Simulation summary

When a Si atom (bonded to 4 O at 1.58 to 1.71 Å; 2.6 Å from the defect's centre; 0.1 Å into the amorphous Al2O3 from the interface) at an O vacancy (charge +2; 0.5 Å into the amorphous SiO2 from the interface) in a stack of a-Al2O3/a-SiO2 stack is calculated with hybrid DFT (HSE06) (remark: one small model of the interface), the ground-state IAO charge of Si is 1.79 e.

When a surface Ti atom (bonded to 4 O and 2 Cl; 2.6 Å below the surface's top heavy atom) of chlorinated rutile TiO2(110), with 2.6 terminal Cl and 2.6 bridging Cl per nm² is calculated with r2SCAN on r2SCAN+rVV10 geometries, the Bader charge on Ti in the ground state is 2.25 e.

We ran HSE06-D3(BJ)//r2SCAN+rVV10 on the reaction O-H* + Ru(cymene)(chd) → O-Ru(cymene)(chd·H)* (Ru(cymene)(chd) = (1,3-cyclohexadiene)(p-cymene)ruthenium) on Cu2O(100) with 5.6 bridging OH per nm² (a model of copper's native oxide) (1.43 nm² cell) (remark: not checked against measurements) and found that its ΔE_rxn (separated reactants → adsorbed products) is -0.37 eV.

We ran CCSD(T)//ωB97X-D3(BJ) on the gas-phase dissociative ionization e⁻ + Ru(CO)3(N2) → Ru(CO)3 + N2⁺ + 2 e⁻ (remark: not checked against measurements; some of this molecule's thresholds have a large triples correction) and found that its minimum energy thermochemically required for the reaction at 0 K is 16.42 eV.

We ran CCSD(T)//ωB97X-D3(BJ) on the gas-phase dissociative electron attachment e⁻ + BuPO3H2 → CH3CH2CH2CH2P(O)OH + OH⁻ (parent molecule: butylphosphonic acid) (remark: not checked against measurements) and found that its minimum energy thermochemically required for the reaction at 0 K is 3.37 eV.

We ran optB88-vdW//r2SCAN+rVV10 on the reaction RuO4 → RuO4* (between the inhibitors) at a full inhibitor layer of butylamine (bound by BuNH2 → C4H10N* + ½ H2; 6.1 per nm²) on clean Cu(111) (surface cell area 1.48 nm²) (remark: not checked against measurements; the top may be a constrained point on the way into the layer) and found that its ΔETS (vs. separated reactants) is 0.86 eV.

When interstitial O in amorphous In-Ga-Zn oxide (In:Ga:Zn = 4:1:1) (at a site where it rests at charge 0 as a peroxide ion, with O bonded to In at 2.21 Å, In at 2.24 Å, and O bonded to In at 2.16 Å, In at 2.19 Å, In at 2.36 Å) is calculated with HISS (remark: a learned potential made the glass; not checked against measurements, and a related check on crystals missed; one site in one model), the transition level (0/2-) below Ec is 1.02 eV and the transition level (0/2-) above Ev is 2.08 eV.

When the gas-phase dissociative ionization e⁻ + Sn(OH)(dmamp) → Sn(OH) + dmamp⁺ (rearranged) + 2 e⁻ (dmamp: 1-dimethylamino-2-methyl-2-propoxo) is calculated with ωB97M-V//ωB97X-D3(BJ) (remark: not checked against measurements), the minimum energy thermochemically required for the reaction at 0 K is 8.86 eV.